Computed values

Ga1 N1 (#216), pure shear stress on the (111) plane in the [11-2] direction by DFT (r2SCAN) -> ΔV/V_0 at shear strain γ = 1.4% 0.0 %, ΔV/V_0 at shear strain γ = 3.5% 0.0 %, ΔV/V_0 at shear strain γ = 7% -0.2 %, ΔV/V_0 at shear strain γ = 10.5% -0.4 %, ΔV/V_0 at shear strain γ = 14% -0.7 %, ΔV/V_0 at shear strain γ = 17.5% -1.0 %
AlAs (F-43m), in biaxial tension in (110), equal strains in the plane, free along its normal by DFT (r2SCAN) -> relative volume change at 12% biaxial strain 20.7 %, relative volume change at 14% biaxial strain 24.7 %, relative volume change at 16% biaxial strain 29.0 %, relative volume change at 18% biaxial strain 33.2 %, relative volume change at 20% biaxial strain 37.7 %, relative volume change at 22% biaxial strain 42.3 %
NbAl3 (I4/mmm), D022 structure, in shear on (110) along [1-10], other stresses relaxed by DFT (r2SCAN) -> ΔV/V_0 at shear strain γ = 1.4% 0.0 %, ΔV/V_0 at shear strain γ = 3.5% 0.0 %, ΔV/V_0 at shear strain γ = 7% 0.1 %, ΔV/V_0 at shear strain γ = 10.5% 0.3 %, ΔV/V_0 at shear strain γ = 14% 0.5 %, ΔV/V_0 at shear strain γ = 17.5% 0.8 %
Al2 Pt1 (#225), fluorite-type structure, at 4 GPa hydrostatic pressure, shear on (001) along [110] with other stresses relaxed, stress and strain relative to the pressurized state by DFT (r2SCAN) -> ΔV/V_0 at shear strain γ = 1.4% 0.0 %, ΔV/V_0 at shear strain γ = 3.5% 0.0 %, ΔV/V_0 at shear strain γ = 7% -0.1 %
C1 W1 (#187), structure type WC, shear plane (0001), shear direction [1-100], constant hydrostatic stress 2 GPa (tensile), other σ_ij relaxed, τ and γ taken from the hydrostatic state by DFT (r2SCAN) -> ΔV/V_0 at shear strain γ = 1.4% 0.0 %, ΔV/V_0 at shear strain γ = 3.5% 0.1 %, ΔV/V_0 at shear strain γ = 7% 0.4 %, ΔV/V_0 at shear strain γ = 10.5% 0.8 %, ΔV/V_0 at shear strain γ = 12.2% 1.1 %, ΔV/V_0 at shear strain γ = 14% 1.5 %
Be1 Se1 (#216), pure shear stress on the (111) plane in the [11-2] direction by DFT (r2SCAN) -> ΔV/V_0 at shear strain γ = 1.4% 0.0 %, ΔV/V_0 at shear strain γ = 3.5% 0.0 %, ΔV/V_0 at shear strain γ = 7% 0.0 %, ΔV/V_0 at shear strain γ = 10.5% -0.1 %, ΔV/V_0 at shear strain γ = 14% -0.1 %, ΔV/V_0 at shear strain γ = 17.5% -0.3 %
TiAl (P4/mmm), L10 structure, in uniaxial strain normal to (110), lateral lattice held by DFT (r2SCAN) -> volume change at 1.2% tensile strain 1.2 %, volume change at 3% tensile strain 3.0 %, volume change at 6% tensile strain 6.0 %, volume change at 9% tensile strain 9.0 %
Ge (#227), periodically ordered alloy containing 1 O_Ge per 16 Ge lattice sites, charge-neutral Ge15O supercell, space group Imm2, [111] tensile loading, all other stresses zero by DFT (r2SCAN) (remark: the cell distorts with no load, and only one orientation of that was followed) -> volume change at 1% tensile strain 0.7 %, volume change at 2.5% tensile strain 1.8 %, volume change at 5% tensile strain 3.6 %, volume change at 7.5% tensile strain 5.6 %, volume change at 10% tensile strain 7.8 %, volume change at 12.5% tensile strain 9.7 %
Mo (Im-3m), ordered alloy with Ni on 1 of 16 Mo sites, neutral Mo15Ni cell of symmetry Pm-3m, in tension along [100], other stresses relaxed by DFT (r2SCAN) -> volume change at 1% tensile strain 0.4 %, volume change at 2.5% tensile strain 1.1 %, volume change at 5% tensile strain 2.2 %, volume change at 7.5% tensile strain 3.1 %, volume change at 10% tensile strain 4.0 %, volume change at 11.2% tensile strain 4.2 %
Ru (#194), periodically ordered alloy containing 1 P_Ru per 16 Ru lattice sites, neutral Ru15P cell of symmetry Pm, in tension along [0001], other stresses relaxed by DFT (r2SCAN) (remark: run without spin, though a magnetic state lies lower at the highest stress; the cell distorts with no load, and only one orientation of that was followed) -> volume change at 10.6% tensile strain 6.4 %, volume change at 11.2% tensile strain 6.7 %, volume change at 12.5% tensile strain 7.3 %
TaAl3 (I4/mmm), D022 structure, in shear on (001) along [110], other stresses relaxed by DFT (r2SCAN) -> ΔV/V_0 at shear strain γ = 1.4% 0.0 %, ΔV/V_0 at shear strain γ = 3.5% 0.1 %, ΔV/V_0 at shear strain γ = 7% 0.4 %, ΔV/V_0 at shear strain γ = 10.5% 1.0 %, ΔV/V_0 at shear strain γ = 14% 1.8 %, ΔV/V_0 at shear strain γ = 17.5% 2.7 %
Cu (#225), pure shear stress on the (110) plane in the [001] direction by DFT (r2SCAN) (remark: past the first instability in r2SCAN) -> ΔV/V_0 at shear strain γ = 17.5% 2.6 %
ZrN (Fm-3m), in compression along [110], other stresses relaxed by DFT (r2SCAN) (remark: past the first instability in r2SCAN) -> relative volume change at 30% compressive strain -13.1 %